Computed values

We ran GGA-PBEsol on a (110) slab of TiRuRhZn (about 9 Å thick, with Ir for the outermost Rh) and found that its mean NN distance is 2.540 angstrom, its thickness excluding van der Waals radii is 6.807 angstrom and its nearest-neighbour separation between a substitutional atom and the host film is 2.513 angstrom.
When PtSSe (P-3m1, trigonal) is calculated with HSE06+D3(BJ), the theoretical direct band gap is 0.997 eV.
We ran r²SCAN on the neutral palladium vacancy (V_{Pd}) in Ti6PdBi (Pm-3, cubic) (32-atom cell, from the pure elements) and found that its formation energy is 4.70 eV.
When the (010) Ba2Al surface (C2/m, monoclinic) (9.1 Å film) is calculated with GGA-PBEsol, the surface energy is 0.33 J m⁻².
When sulfur at the chlorine position (S_{Cl}) in CsICl6 (R-3m, rhombohedral) (1 in 24) is calculated with DD-RSH-CAM (remark: doubtful), the theoretical widest gap in the density of states around E_F is 2.828 eV.
When a neutral Al vacancy in VCr2AlB4 (Pmmm) (32-atom cell, from the pure elements) is calculated with HSE (remark: doubtful: it includes the strain energy of another functional's geometry), the formation energy is 3.82 eV.
We ran SCAN+rVV10 on the (10-10) Sr2CdO3 surface (P-3m1, trigonal) (12.3 Å film) and found that its ionization energy is 4.14 eV.
We ran WC on Ti5CuNi2 (I4/mmm) and found that its theoretical band gap is 0.00 eV.
When Sb substituting for Cr (9-fold site) in Cr5B2P (Fmmm) (1 in 20) is calculated with MS-PBEl (remark: doubtful: it includes the strain energy of another functional's geometry), the ΔE_sub is 4.67 eV.
When a (100) slab of SrInAlTe4 (about 12 Å thick (on the ordered crystal's own axes), with S for the outermost Te) is calculated with v2-sregTM, the ionization energy is 5.56 eV.
When tantalum at the copper position (Ta_{Cu}) in triclinic CuWO4 (1 in 4) is calculated with r²SCAN (remark: not the ground state), the electronic density of states near the Fermi level (within about 0.4 eV) is 0.170 states/eV per atom, the total spin moment per cell is 0.000 μB and the maximum atom-resolved spin moment is 0.000 μB.
When a neutral La vacancy in LaYO3 (P3m1) (30-atom cell) is calculated with WC, the theoretical widest gap in the density of states around E_F is 3.984 eV and the theoretical E_gap (HOMO-LUMO) is 0.000 eV.